Calculated properties

According to r2SCAN, an Al-for-Ir substitution (Al_Ir) in IrO2 (P4_2/mnm, no. 136) (remark: not checked against measurements) has a defect formation energy of dissolved Al, chemical potentials fixed by bulk Al and bulk Ir of -5.64 eV.
At the LAK on r²SCAN geometries level, the nearest metal to an H on metal at interstitial H (charge -1) in amorphous In-Ga-Zn oxide (In:Ga:Zn = 2:1:1) (remark: such values missed their lab check, which had only other elements; a learned potential made the glass; some sites include a lasting rearrangement of the glass; most sites probably have a lower form) shows a site-averaged magnitude of C_Q for ¹¹⁵In (10 sites with In in that position) of 242 MHz, a smallest absolute ¹¹⁵In quadrupole coupling constant C_Q among 10 sites where the atom is In of 149 MHz, a ¹¹⁵In quadrupole coupling e²qQ/h (C_Q), largest magnitude among 10 sites occupied by In of 396 MHz, a standard deviation (1σ) of the magnitude of the ¹¹⁵In quadrupolar coupling constant C_Q over 10 In sites of 72 MHz, a size of the quadrupole coupling C_Q of ¹¹⁵In (mean over the 3 sites where it's bonded to 4 O and 1 H) of 253 MHz and a size of the quadrupole coupling C_Q of ¹¹⁵In (mean over the 6 sites where it's bonded to 5 O and 1 H) of 245 MHz.
According to ωB97X-D3(BJ), gaseous YHEt2⁻ (doublet, rearranged, anion of: diethylhydridoyttrium) has a Hirshfeld charge on Y of 0.12 e and an unpaired spin population on yttrium from Hirshfeld analysis of 0.91.
At the HSE06 level, a Cl-for-O substitution (Cl_O) in ZnO shows a nearest-neighbor Cl-Zn distance (charge state +1) of 2.34 angstrom and an off-center displacement of Cl (charge state +1) of 0.05 angstrom.
At the HSE06 level, a Ga dangling bond (backed by three N) with Ge in place of the Ga near the interface of SiO2 on the polar faces of GaN (0.7 Å deep in GaN, interface 1, Ga-face (0001) GaN/SiO2) (remark: one site in one model; shallow levels aren't counted) shows a stable charge state at the VBM of GaN of 2 e and a thermodynamically stable charge state at E_F = E_CBM in GaN of 0.00 e.
At the RPBE//r²SCAN+rVV10 level, the reaction O-Si(nPr)(OMe)2* + H2O + H2O → O-Si(nPr)(OH)(OMe)* + MeOH + H2O (co-reactant's ligand exchange; following O-H* + Si(nPr)(OMe)3 → O-Si(nPr)(OMe)2* + MeOH; the grafted Si is bonded to one O of the surface) on α-cristobalite SiO2(101) with 4.9 single silanols per nm² (1.63 nm² cell) (remark: not checked against measurements) shows a co-adsorption energy of both molecules before reaction, negative if bound of -0.55 eV, a reaction energy after desorption of the gaseous product, relative to the separated reactants of -0.26 eV, a reaction energy for the lowest-energy site found, between separated reactants and separated products of -0.17 eV, an energy of the adsorbed products relative to the separated reactants, before desorption of -0.32 eV and an E(both gaseous products desorbed) − E(both adsorbed) of 0.05 eV.
According to rev-vdW-DF2//r²SCAN+rVV10, the etch reaction AlF3(s) + CH4(g) → AlF2(CH3)(g) + HF(g) of AlF3 (bulk) (R-3c) (remark: only r2SCAN+rVV10 has a lab check's verdict) has a net reaction energy per atom removed of 4.50 eV.
At the r²SCAN+rVV10 level, MeSH adsorbed on bare θ-TaN(0001), ending in Ta (coverage 1.12 per nm², reacted: split into CH3S (on Ta) and H (on Ta), 1 S-H bond opened) (remark: this method missed its lab check; the surface is metastable, as it has a lower form; other products may be lower) shows a ΔE_ads, reactive, from the gas phase (exothermic < 0) of -4.74 eV.
According to rev-vdW-DF2, atomic oxygen on Ru(0001) precovered with a monolayer of H at fcc hollow sites (coverage 0.99 per nm², reacted: OH (with H from the surface, on Ru)) (remark: not checked against measurements; other products may be lower) has a ΔE_ads, reactive, from the gas phase (exothermic < 0) of -5.06 eV.
At the LAK with a full core hole on r²SCAN geometries level, the mean spectrum of 32 random O atoms in amorphous In-Ga-Zn oxide (In:Ga:Zn = 1:3:2) (defect-free, 1 eV broadening, energy scale calibrated to ZnO's measured peak) (remark: not checked against measurements; a learned potential made the glass) shows a height of the only peak in the O K-edge absorption cross-section of 0.98 Mb.
According to PBEsol on HSE06 geometries, an interstitial Zn atom (Zn_i) in Si (charge +1, spin 1/2, about Td symmetry, nucleus: Si with 4 Si at 2.35 to 2.36 Å, 9.73 Å from the atom with the most spin, mean of 12 alike) (remark: probably depends on the cell's size) has a spin-up minus spin-down electron count in the atom's Voronoi cell of 0.005 electrons.
According to HSE06 on r²SCAN geometries, an In atom (bonded to 6 O at 2.07 to 2.46 Å) in amorphous In-Zn oxide (In:Zn = 1:2) (defect-free, quenched sample 2) (remark: such values missed their lab check, which had only other elements; a learned potential made the glass) has a C_Q (e²qQ/h) of ¹¹⁵In of -229 MHz.